Computed values

Within PBEsol, κ-Fe3AlC [Pm-3m] (-0.75% biaxial strain in the (110) plane) (remark: doubtful) is found to have a magnetization M of 0.34 Bohr magnetons per atom.
Within WC, WFe [Cmmm] is found to have a magnetization M of 0.00 Bohr magnetons per atom.
Within PBEsol, Mn2NiHgAl4 [Pmmm] (on the lattice of Mn2NiZnAl4) is found to have a magnetization M of 0.46 Bohr magnetons per atom.
Within r2SCAN, Li4Co3OF8 [Cm] is found to have a magnetization M of 0.56 Bohr magnetons per atom.
Y3TiO6 [P-62m] (+1% biaxial strain in the (0001) plane) was studied in HSE03, where its magnetization M equals 0.09 Bohr magnetons per atom.
CoFe [Cmm2] was studied in PBEsol, where its magnetization M equals 2.11 Bohr magnetons per atom. Measurements on CoFe (ordered CsCl type, Pm-3m) find a saturation moment per atom of 2.5 μB (298 K, atomically ordered, approximate value).
NiAu3Pb2 [Pmna] was studied in PBE, where its magnetization M equals 0.07 Bohr magnetons per atom.
Within WC, EuPdAgAs2 [P4/nmm] is found to have a magnetization M of 1.36 Bohr magnetons per atom.
Within r2SCAN, CaFe2S4 [I4_1/amd] is found to have a magnetization M of 0.00 Bohr magnetons per atom.
VMoO5 [Amm2] (on the lattice of NbMoO5) was studied in PBEsol, where its magnetization M equals 0.10 Bohr magnetons per atom.
Mn3PtN [R-3m] (+3% biaxial strain in the (10-10) plane, other dimensions held) was studied in PBEsol, where its magnetization M equals 0.00 Bohr magnetons per atom.
VMnB4 [Pmmm] was studied in r2SCAN, where its magnetization M equals 0.00 Bohr magnetons per atom.
MnVP2 [P-3m1] was studied in PBE, where its magnetization M equals 0.41 Bohr magnetons per atom.
InMn2AlSn2 [P4mm] (spins ferromagnetic) was studied in LDA, where its magnetization M equals 0.87 Bohr magnetons per atom.
Sr2Y2Ni4O11 [Cmmm] was studied in PBE+U, where its magnetization M equals 0.21 Bohr magnetons per atom.
Within PBE, Ni7Au [P4/mmm] (-4.5% biaxial strain in the (001) plane) is found to have a magnetization M of 0.49 Bohr magnetons per atom.
Sr2TiRuO6 [I4/m] (+1.6% biaxial strain in the (001) plane) was studied in LAK, where its magnetization M equals 0.20 Bohr magnetons per atom.
CuCd2ZnO4 [P3m1] was studied in PBEsol, where its magnetization M equals 0.07 Bohr magnetons per atom.
HfMn6SiP3 [P-6m2] was studied in PBE, where its magnetization M equals 0.71 Bohr magnetons per atom.
Within PBEsol, ScBi2FeO6 [R3] (+2.4% biaxial strain in the (0001) plane, other dimensions held) is found to have a magnetization M of 0.50 Bohr magnetons per atom.
CrSeTe [P3m1] was studied in PBEsol, where its magnetization M equals 0.78 Bohr magnetons per atom.
Ba2NiSe3O9 [P-1] was studied in PBE+U, where its magnetization M equals 0.13 Bohr magnetons per atom.
Within r2SCAN+rVV10, MoVSe4 [P-6m2] is found to have a magnetization M of 0.17 Bohr magnetons per atom.
Within PBEsol, Mn2Co4TlGa [R-3m] is found to have a magnetization M of 1.08 Bohr magnetons per atom.
Ca2TiCrO6 [P4/mmm] was studied in PBE, where its magnetization M equals 0.20 Bohr magnetons per atom.
Ni4TiSnO8 [F-43m] was studied in LDA (remark: not the ground state), where its magnetization M equals 0.57 Bohr magnetons per atom.
brownmillerite Sr2ScFeO5 was studied in r2SCAN, where its magnetization M equals 0.00 Bohr magnetons per atom.
VCrS4 [P-6m2] was studied in r2SCAN+rVV10, where its magnetization M equals 0.49 Bohr magnetons per atom.
Within PBEsol, MnTiO3 [R3c] (at 4 GPa) is found to have a magnetization M of 0.00 Bohr magnetons per atom.
La2NiVO6 [P4/mmm] was studied in PBEsol+U (remark: doubtful), where its magnetization M equals 0.30 Bohr magnetons per atom.
γ′-Ni3Al [Pm-3m] was studied in PBEsol, where its magnetization M equals 0.17 Bohr magnetons per atom. Measurements on it find a saturation moment per atom of 0.0563 μB (magnetization measurement).
BaSrMgReO6 [F-43m] was studied in LAK, where its magnetization M equals 0.10 Bohr magnetons per atom.